[PBEsol] Ir (fcc) sigma-3 (111)[1-10] symmetric tilt grain boundary containing F, 1 solute atom per 0.77 nm² (remark: the same calculation in r2SCAN missed its lab check): segregation energy from a substitutional site in bulk Ir (negative if bound) (most stable site) = -0.30 eV
[RPBE] P segregant at the N-terminated Ir(111)/TiN(111) coincidence interface, 1 solute per 1.02 nm², 16:13 surface unit cell match, twist angle 13.9°, TiN strain 0.8% and 0.8% (remark: not checked against measurements; an idealized interface, with no sites tried inside the TiN): segregation energy from a substitutional site in bulk Ir (negative if bound) (most stable site) = -2.44 eV
[r2SCAN] Al at the Ir(111)/β-Si3N4(0001) coincidence interface, most open Ir site substituted (one solute per 1.60 nm²), 25:3 commensurate cells, misorientation 30°, Si3N4 strains 3.2% and 3.2% (remark: not checked against measurements; an idealized interface, with no sites tried inside the Si3N4): segregation energy from a substitutional site in bulk Ir (negative if bound) = -0.53 eV